First-principles data

Within r²SCAN+D4, C4H9AsO4S [Pc] is found to have a cell volume per atom of 11.1 Å³/atom.
Within rev-vdW-DF2, monoclinic indium gallium selenide InGa<sub>2</sub>Se<sub>4</sub> [Pm] is found to have an average DOS within approximately ±0.4 eV of the Fermi level of 0.188 states/eV per atom.
orthorhombic strontium oxide SrO<sub>2</sub> [Pnma] ((001) in-plane biaxial strain of +1.6%) was studied in TASK, where its median optical excitation energy equals 11.81 eV.
cubic intermetallic PdAuAl<sub>2</sub> [Fm-3m] was studied in TM, where its ΔE<sub>f</sub> equals -0.54 eV atom⁻¹.